Compound & Space group & System & Method & Result \\
\hline
rhombohedral BiSb$_{3}$Te$_{6}$ & R-3m & Sb 3d XPS peak, reference: antimony, in space group 166 & DFT-r2SCAN & binding energy relative to the valence band maximum 528.70 eV; ΔBE 0.50 eV; ΔBE (initial-state contribution) 0.24 eV; BE shift due to core-hole screening 0.26 eV \\
Lu2(CN2)3 & R-3c & N 1s core level, reference: TiN, in space group 225 & DFT-r2SCAN & binding energy relative to the valence band maximum 396.29 eV; ΔBE -0.88 eV; ΔBE (initial-state contribution) -2.82 eV; BE shift due to core-hole screening 1.94 eV \\
tetragonal Zn$_{2}$SnSiAs$_{4}$ & I-4 & Si 2p XPS peak, reference: silicon, in space group 227 & DFT-r2SCAN & binding energy relative to the valence band maximum 99.97 eV; ΔBE 1.18 eV; ΔBE (initial-state contribution) 1.24 eV; BE shift due to core-hole screening -0.06 eV \\
tialite (aluminum titanate) & - & O 1s XPS peak & DFT-HSE06 & binding energy relative to the valence band maximum 526.94 eV \\